Calculated properties

At the HSE06 on r²SCAN geometries level, an H on metal at interstitial H (charge -1) in In-Zn-O in the amorphous phase (In:Zn at. ratio 1:5) (remark: such values missed their lab check, which had only other elements; a learned potential made the glass; some sites aren't minima in HSE06; some sites include a lasting rearrangement of the glass; most sites probably have a lower form) shows a size of the quadrupole coupling C_Q of ²H, mean over the 6 sites where it's bonded to 3 Zn of 0.057 MHz.

At the r2SCAN level, an H on metal at an O vacancy holding one H (charge +1) in Ga-Zn-O in the amorphous phase (Ga:Zn at. ratio 1:5) (remark: such values missed their lab check, which had only other elements; a learned potential made the glass; some sites include a lasting rearrangement of the glass) shows a size of the quadrupole coupling C_Q of ²H, mean over the 4 sites where it's bonded to 3 Zn of 0.044 MHz.

At the LAK on r²SCAN geometries level, an H on metal at interstitial H (charge -1) in In-Ga-O in the amorphous phase (In:Ga at. ratio 2:1) (remark: such values missed their lab check, which had only other elements; a learned potential made the glass; some sites aren't minima in HSE06; some sites include a lasting rearrangement of the glass; most sites probably have a lower form) shows a size of the quadrupole coupling C_Q of ²H, mean over the 14 sites where it's bonded to 2 In of 0.056 MHz, a size of the quadrupole coupling C_Q of ²H, mean over the 3 sites where it's bonded to 3 In of 0.044 MHz and a ²H NQCC magnitude abs(C_Q), averaged over the 8 sites where it is bonded to 1 In and 1 Ga of 0.069 MHz.

According to r2SCAN, an H on metal at an O vacancy holding one H (charge -1; with two electrons trapped on metals) in amorphous indium gallium zinc oxide with an atomic ratio of In:Ga:Zn = 1:1:4 (remark: such values missed their lab check, which had only other elements; a learned potential made the glass; most sites may ionize in a larger cell; some sites include a lasting rearrangement of the glass; most sites are probably less stable than at charge +1) has a ²H nuclear quadrupole coupling constant C_Q (mean absolute value, 22 sites) of 0.060 MHz, a smallest absolute ²H quadrupole coupling constant C_Q among 22 sites of 0.032 MHz, a ²H quadrupole coupling e²qQ/h (C_Q), largest magnitude among 22 sites of 0.083 MHz, a 1σ variation over 22 sites in the unsigned ²H NMR quadrupolar coupling C_Q of 0.015 MHz, a ²H NQCC magnitude abs(C_Q), averaged over the 5 sites where it is bonded to 1 Ga and 1 Zn of 0.065 MHz and a ²H NQCC magnitude abs(C_Q), averaged over the 3 sites where it is bonded to 1 In and 1 Zn of 0.053 MHz.

According to LAK on r²SCAN geometries, a hydroxyl's H at interstitial H (charge +1) in Ga-Zn-O in the amorphous phase (Ga:Zn at. ratio 2:1) (remark: such values missed their lab check, which had only other elements; a learned potential made the glass; some sites include a lasting rearrangement of the glass) has a ²H nuclear quadrupole coupling constant C_Q (mean absolute value, 32 sites) of 0.224 MHz, a smallest absolute ²H quadrupole coupling constant C_Q among 32 sites of 0.102 MHz, a ²H quadrupole coupling e²qQ/h (C_Q), largest magnitude among 32 sites of 0.293 MHz, a 1σ variation over 32 sites in the unsigned ²H NMR quadrupolar coupling C_Q of 0.050 MHz, a ⟨abs(C_Q)⟩ of ²H over 12 sites whose O is bonded to 2 Ga of 0.197 MHz and a ²H nuclear quadrupole coupling constant C_Q for H on O coordinated to 1 Ga and 1 Zn (mean absolute value, 10 sites) of 0.246 MHz.

According to HSE06 on r²SCAN geometries, a hydroxyl's H at interstitial H (charge +1) in amorphous In-Ga oxide (In:Ga = 1:2) (remark: such values missed their lab check, which had only other elements; a learned potential made the glass; some sites aren't minima in HSE06; some sites include a lasting rearrangement of the glass) has a ²H nuclear quadrupole coupling constant C_Q for H on O coordinated to 1 In and 1 Ga (mean absolute value, 10 sites) of 0.242 MHz and a ²H nuclear quadrupole coupling constant C_Q for H on O coordinated to 1 In and 2 Ga (mean absolute value, 4 sites) of 0.219 MHz.